Simulation summary

formula, symmetry, functional, magnetic moment [μB per atom]
FeIrSi, Pnma, r2SCAN meta-GGA, 1.01